At the r2SCAN+rVV10 level, Mn2NbS6 [P-31m] shows an energy barrier for interlayer sliding of 1.47 meV/Å² and a sliding barrier ΔE_slide (larger value if there are two inequivalent gaps) of 1.47 meV/Å². At the r²SCAN level, Al4Fe3Mn [P4/mmm] shows a mass density of 5.25 g/cc, a formation energy with respect to competing phases of -11 meV per atom, an atomization energy per atom of 4.23 eV/atom and a total density of states (TDOS) at EF of 0.32 per eV per atom. According to HSE06, as a correction to r2SCAN+rVV10, Zn4CdSe5 (1110) [I-4m2] has an IP (HSE06, most stable facet) of 6.22 eV and an E_vac − EC (HSE06) of 4.00 eV. At the r²SCAN level, YFeSi3 [I4mm] shows a bulk modulus of 128 GPa. At the r2SCAN+rVV10 level, HgMgS2 [I-42d] shows a bulk modulus of 61 GPa. According to r2SCAN+rVV10, ThGe2 [Cmmm] has an atomic volume of 23.2 Å^3/atom. At the r²SCAN level, SnLuO (102) [P4/nmm] shows a surface energy of 0.91 J/m2. According to PBEsol, C14 Co3Mo2Si (11-22) (spin polarisation off) has a surface energy of 3.06 J/m2. At the r2SCANh level, ZnMg2Se2S [P2_1] shows an atomic volume of 23.8 Å^3/atom. At the r²SCAN level, the (103) surface of CaSiP2 [P41212] (remark: perhaps lowered by a distortion) shows a surface energy of 0.77 J/m2. According to r2SCAN+rVV10, the (30-31) surface of BaAl5 [P6/mmm] has a WF of 3.40 eV. At the r²SCAN level, Sc8Al24(CN)N31 [P1] (no spin) shows a calculated electronic band gap of 0.52 eV. According to an optimally tuned hybrid with spin-orbit coupling, SrCaSi [Pnma] has a calculated electronic band gap of 0.79 eV. At the derived from HSE06, and from the study of self-trapping (r2SCAN, with the carrier's self-interaction removed), with any spin-orbit correction level, Ba2CuO2Cl [R-3m] shows a calculated energy gap, corrected for any spin-orbit coupling, minus the depth of the self-trapped hole (STH) state measured from the VBM of 2.76 eV. According to r2SCAN+rVV10, SrZnO2 [Pnma] has a mass density of 5.65 g/cc, a formation energy with respect to competing phases of -14 meV per atom and an atomization energy per atom of 4.69 eV/atom. According to r²SCAN, La3CSb [P4/mbm] has a bulk modulus of 67 GPa. According to the study of adsorption in HSE06+D4 (starting from r2SCAN's structures), AlGaSb2 (11-20) [R3m] (remark: at this coverage) has an adsorption energy ΔE_H calculated with HSE06+D4 of 0.42 eV. According to r2SCAN0, MoIn8Mg7F40 [P-1] has a calculated electronic band gap of 0.00 eV. At the r2SCAN+rVV10 level, BiHg2Ba [Fm-3m] shows a mass density of 10.21 g/cc, a formation energy with respect to competing phases of 31 meV per atom, an atomization energy per atom of 2.14 eV/atom and a total density of states (TDOS) at EF of 0.64 per eV per atom. At the r2SCAN+rVV10 level, Sn3CuCa [Cmmm] shows an atomic volume of 24.6 Å^3/atom. According to r2SCAN+rVV10, SnLa2O [P4/nmm] has a total magnetic moment per atom of 0.00 μB/atom. According to r2SCAN+rVV10, ZnNa2GeO4 [Pc] has a mass density of 3.94 g/cc, a formation energy with respect to competing phases of -18 meV per atom and an atomization energy per atom of 4.34 eV/atom. According to r²SCAN, GaSr2O3Br [P4/nmm] has a mass density of 5.19 g/cc, a formation energy with respect to competing phases of 3 meV per atom and an atomization energy per atom of 4.96 eV/atom. At the r2SCAN+rVV10 level, the (10-11) surface of CoTe [P63/mmc] (another cut) shows a surface energy of 0.98 J/m2. According to r²SCAN, Cu3PS4 [P-43m] (spin polarisation off) has a mass density of 3.20 g/cc and an atomization energy per atom of 3.51 eV/atom. According to r²SCAN, Cd3Gd [P6_3/mmc] has a shear modulus of elasticity of 18 GPa and an elastic modulus (E) of 48 GPa. At the r²SCAN level, the (001) surface of Hf3ZnN [Cmcm] shows a surface energy of 2.15 J/m2. According to r²SCAN, Ac2RuO6 [P21/c] has a mass density of 7.68 g/cc, a formation energy with respect to competing phases of 17 meV per atom and an atomization energy per atom of 5.92 eV/atom. At the r²SCAN level, Cr3Si-type HgZr3 (321) shows a surface energy of 1.90 J/m2. At the r²SCAN level, SnHf5Sr24O36 (11-20) [P-3] shows a surface energy of 0.86 J/m2. According to LDA, In3AuPd5 [P6_3/mcm] has a total magnetic moment per atom of 0.00 μB/atom. At the r2SCAN+rVV10 level, Ag8Cd4Ge3IrTe12Se4 [Cm] shows a mass density of 6.22 g/cc, a formation energy with respect to competing phases of 113 meV per atom, an atomization energy per atom of 2.99 eV/atom and a total density of states (TDOS) at EF of 0.19 per eV per atom.